CsKPo [P4/nmm, No. 129] by r2SCAN+rVV10 -> conduction-band effective mass 0.24 mₑ
Ag₂CdCl₆ [P2₁/c, No. 14] by r2SCAN+rVV10 -> formation energy from the elements -0.84 eV/atom